DFT results

compound, space group, case, measured, functional, remark, result
La4CoAg2, C2/m, -, -, r2SCAN, -, N(E) within ~0.2 eV of EF 0.843 states/eV per atom
wurtzite mercury(II) selenide, -, -, HgSe (F-43m): band gap 0.0 eV (zero-gap material), HSE03, -, computed band gap Eg 0.00 eV
hexagonal Hf₄CrAlN₂, No. 187, -, -, MACE-MPA-0 (machine-learned potential), without LO-TO splitting, highest optical phonon frequency at Γ 379 1/cm
monoclinic V₂Ti₃Si₄, No. 14, under biaxial strain of -0.75% in the (001) plane, -, PBEsol, -, N(E) within ~0.4 eV of EF 0.504 states/eV per atom; strain energy 1.883 meV/atom; direction-averaged in-plane stress σip (positive for tension) -2.880 GPa